DFT results

TASK gives the (1 1 0) surface plane of lithium oxide (LiO) (Pnma, #62) (thickness t = 7.9 Å) an ionization energy of 4.49 eV.

r2SCAN+rVV10 gives the (1 1 0) surface plane of La-Ni-Bi compound LaNiBi (F-43m, #216) (thickness t = 11.7 Å) an ionization energy of 3.49 eV.

HSEsol gives the (1 0 0) surface plane of ordered Cd0.8Hg0.2Se0.2Te0.8 (Imm2, #44) (thickness t = 6.8 Å) an ionization energy of 5.78 eV.

r²SCAN gives an isolated sheet of NbOBr2 an ionization energy of 5.95 eV.

GGA-PBEsol predicts that the (1 0 0) surface plane of barium magnesium sulfide (BaMgS2) (Pnma, #62) (thickness t = 7.1 Å) has an ionization energy of 5.14 eV.

BEEF-vdW predicts that the (010) surface of HgZn2S3 (Fdd2) (11.7 Å film) has an ionization energy of 6.19 eV.

PBEsol+D3(BJ) predicts that the (0 1 0) surface plane of NaHClBr (Cm, #8) (thickness t = 4.4 Å) has an ionization energy of 7.04 eV.

LDA predicts that an isolated sheet of SiBiTe3 (R-3, #148) (3 monolayers) has an ionization energy of 5.03 eV.

r²SCAN predicts that the (010) surface of MgHgS2 (Cm) (6.2 Å film) has an ionization energy of 6.10 eV.

PBEsol+D4+SOC gives the (1 0 0) surface plane of tetragonal perovskite CsSrCl3 (thickness t = 7.8 Å) an ionization energy of 6.78 eV.

TM predicts that the (0 1 0) surface plane of CoPTe (Pca2_1, #29) (thickness t = 17.4 Å) has an ionization energy of 4.90 eV.

HSE gives the (11-20) surface of CsClF6 (R-3m) (11.4 Å film) an ionization energy of 8.63 eV.